Simulation summary

1. α-gallium mononitride, Si(Ga)–V(Ga) complex, charge state -1, total spin 1/2, approximate point group C1: HSE06 hybrid DFT net unpaired spin on all gallium atoms combined -0.01 electrons, net unpaired spin on all nitrogen atoms combined 1.01 electrons, net unpaired spin on all silicon atoms combined 0.00 electrons
2. InGaZnO4 (indium gallium zinc oxide) [#10], N(O)–N(O) complex, Ga and Zn ordered in rows, charge +3, spin 1/2, on the O site with 2 Ga and 2 Zn at a mean 1.99 Å and the O site with 1 Ga and 3 In at a mean 2.15 Å, about Cs symmetry: r2SCAN on HSE06 geometries net unpaired spin on all gallium atoms combined 0.05 electrons, net unpaired spin on all indium atoms combined 0.04 electrons, net unpaired spin on all nitrogen atoms combined 0.77 electrons, net unpaired spin on all oxygen atoms combined 0.11 electrons, net unpaired spin on all zinc atoms combined 0.04 electrons